formula & space group & system & theory & result \\
\hline
HfNi$_2$Si$_2$ & I4/mmm, #139 & ε = +2% along [001], all other strain components zero & PBEsol & density of states within about 0.2 eV of the Fermi energy 0.554 states/eV per atom; energy relative to the unstrained structure 4.538 meV atom⁻¹; longitudinal stress in uniaxial tension (+) or compression (−) 5.554 GPa \\
Ge$_2$SiC & Pmm2, #25 & at a pressure of 12 GPa & PBEsol & density of states within about 0.2 eV of the Fermi energy 0.136 states/eV per atom \\